Computed values

[r2SCAN ΔSCF on r2SCAN+rVV10 geometries] Ru(0001) surface with a 1/4 ML p(2×2) oxygen adlayer in hcp hollow sites, surface Ru atom (bonded to O and 9 Ru, and to O of the adsorbate; 1.1 Å below the adsorbate-free surface's top heavy atom) beside intact adsorbed (3-aminopropyl)triethoxysilane, adsorbed at a surface density of 0.57 × 10¹⁴ per cm² (remark: its lab check passed, but had no case like this): core-level Ru 3d5/2 binding energy (from the Fermi level, calibrated to one measured line) = 280.14 eV, core-level Ru 3d5/2 binding-energy shift (relative to the substrate's own line) = 0.15 eV, initial-state part of the Ru 3d5/2 shift (relative to the substrate's own line) = 0.21 eV, final-state (screening) part of the Ru 3d5/2 shift (relative to the substrate's own line) = -0.06 eV